At the optB88-vdW//r2SCAN+rVV10 level, the reaction [CH2O3S]H* + RuO4 → [CH2O3S]ORuO2(OH)* at a full inhibitor layer of methanesulfonic acid (bound by MeSO3H → CH3SO3* + ½ H2; 5.4 per nm²) on bare Cu(111) (1.48 nm² cell) (remark: not checked against measurements; the reference layer relaxed to a lower form) shows a reaction energy (from the separated reactants to the adsorbed products) of -0.98 eV.

At the rev-vdW-DF2 level, the reaction Al(EtCp)(CH3)* → Al(EtCp)* + CH3* on Al-terminated RuAl(100) (remark: this method puts whole depositions too far uphill) shows a reaction energy (each species adsorbed separately) of 0.50 eV.

According to rev-vdW-DF2//r2SCAN+rVV10, the reaction MoCp2H2 → MoH(C5H5)2* + H* (MoCp2H2 = bis(cyclopentadienyl)dihydridomolybdenum) at a full inhibitor layer of bis(dimethylamino)dimethylsilane (bound by SiMe2(NMe2)2 → SiC4H12N* + C2H6N*; 1.3 per nm²) on bare tungsten(110) (supercell area of 1.48 nm²) (remark: not checked against measurements; the inhibitors move aside, over an unknown barrier) has a reaction energy (from the separated reactants to the adsorbed products) of 0.74 eV.

At the RPBE//rev-vdW-DF2 level, opening of the adsorbed cyclo[CCCCHCHCH] ring into CCHCHCHCC* on Al-terminated Al<sub>3</sub>Ti(110) (remark: not checked against measurements) shows a reaction energy (each species adsorbed separately) of 0.92 eV.

According to rev-vdW-DF2//r2SCAN+rVV10, the reaction Hf(NEtMe)4 → Hf(NEtMe)3* + NEtMe* (Hf(NEtMe)4 = tetrakis(ethylmethylamido)hafnium) at a full inhibitor layer of bis(dimethylamino)dimethylsilane (bound by SiMe2(NMe2)2 → SiC6H17N2* + ½ H2; 1.9 per nm²), less one molecule per cell, on bare ruthenium(0001) (supercell area of 1.57 nm²) (remark: not checked against measurements) has a reaction energy (from the separated reactants to the adsorbed products) of -0.35 eV.

At the RPBE//rev-vdW-DF2 level, the reaction CH3CH2CH* → CH3CH2C* + H* on Ni/Si-terminated NiSi(010) (axes b < a < c) (remark: not checked against measurements) shows a reaction energy (each species adsorbed separately) of 0.27 eV.

According to rev-vdW-DF2, AlH(CH<sub>3</sub>)Cl(a) → AlH(CH<sub>3</sub>)(a) + Cl(a) on Al<sub>3</sub>Sc(111)-Al/Sc (remark: this method puts whole depositions too far uphill) has a reaction energy (each species adsorbed separately) of -0.33 eV.

At the HSE06-D3(BJ)//r2SCAN+rVV10 level, the reaction PhPO3H2 → C6H6O3P* + H* (by O-H scission; PhPO3H2 = phenylphosphonic acid) on a-Al<sub>2</sub>O<sub>3</sub> (7.2 OH/nm²) (supercell area of 1.11 nm²) (remark: not checked against measurements; one patch of a glass that a learned potential made; other bonds change too; the slab has a lower form) shows a reaction energy (from the separated reactants to the adsorbed products, with the surface annealed) of -2.58 eV.

At the ωB97M-V//r2SCAN+rVV10 level, the reaction O-H* + HfCp(NMe2)3 → O-Hf(C5H5)(NMe2)2* + HNMe2 (HfCp(NMe2)3 = (cyclopentadienyl)tris(dimethylamido)hafnium) at a full inhibitor layer of butanoic acid (bound by nPrCOOH + OH* → C4H7O2* + H2O; 3.4 per nm²), less one molecule per cell, on a-SiO<sub>2</sub> (4.1 OH/nm²) (supercell area of 1.45 nm²) (remark: not checked against measurements; one patch of a glass that a learned potential made; the slab has a lower form) shows a reaction energy (from the separated reactants to the adsorbed products) of -2.46 eV.

At the r2SCAN+rVV10 level, the etch step *MoI + *I → MoI2(g) (the Mo is an adatom, and takes I from the terrace) on Mo(110) with 3.6×10¹⁴ I/cm² on its terrace (cell area 1.12 nm²) (remark: not checked against measurements; other bonds change too; the open-shell product is less sure) shows a reaction energy (to the separated products) of 6.18 eV, a desorption energy of the gaseous product of 6.16 eV and a desorption energy of the gaseous product (from its lowest adsorbed form found) of 6.38 eV.

At the rev-vdW-DF2 level, the reaction Zr(CH3NCH2)(N(CH3)2)* → Zr(N(CH3)2)* + CH3NCH2* on Si-terminated ZrSi2(021) (axes c < a < b) (remark: this method puts whole depositions too far uphill) shows a reaction energy (each species adsorbed separately) of 0.12 eV.

At the rev-vdW-DF2//r2SCAN+rVV10 level, the reaction Ru(tmm)(CO)3 → Ru(tmm)(CO)2* + CO* (Ru(tmm)(CO)3 = tricarbonyl(trimethylenemethane)ruthenium) at a full inhibitor layer of acetylacetone (enol) (bound by Hacac → C5H7O2* + ½ H2; 2.4 per nm²) on bare platinum(111) (supercell area of 1.67 nm²) (remark: not checked against measurements) shows a reaction energy (from the separated reactants to the adsorbed products) of -0.44 eV.

At the RPBE//r2SCAN+rVV10 level, the reaction SiH2* → Si* + H2(g) (elimination from an adsorbed fragment; the group's H leaves with one of its own H atoms) bridging neighbouring atoms of two dimers in one row (Ge and Ge) on otherwise bare Si(001)-2×1 with a single-atomic-layer Ge termination (surface supercell of 2.36 nm²) (remark: not checked against measurements; the reference surface relaxed to a lower form) shows a reaction energy (to the separated products) of 0.78 eV, a reaction energy (to the adsorbed products, before desorption) of 0.79 eV and a desorption energy of the gaseous product of -0.01 eV.

At the RPBE//rev-vdW-DF2 level, CoHCl(a) → CoCl(a) + H(a) on CoAl(110)-Al/Co (remark: this method puts whole depositions too far uphill; the program warned about an electronic state) shows a reaction energy (each species adsorbed separately) of -0.34 eV.

At the rev-vdW-DF2//r2SCAN+rVV10 level, the reaction O-H* + MoO2(acac)2 → O-MoO(OH)(acac)2* (MoO2(acac)2 = bis(acetylacetonato)dioxomolybdenum) on β-Si<sub>3</sub>N<sub>4</sub>(0001) with 6.0 OH/nm² and 6.0 NH/nm² (supercell area of 1.50 nm²) (remark: not checked against measurements; the slab has a lower form) shows a reaction energy (from the separated reactants to the adsorbed products) of -0.49 eV.

According to HSE06-D3(BJ)//r2SCAN+rVV10, the reaction Mo(NMe2)4 → Mo(NMe2)3* + NMe2* (with further changes of bonds; Mo(NMe2)4 = tetrakis(dimethylamido)molybdenum) on Cu2O(100) with 5.6 bridging OH per nm² (a model of copper's native oxide) (1.43 nm² cell) (remark: not checked against measurements; other bonds change too) has a reaction energy (from the separated reactants to the adsorbed products) of -1.63 eV.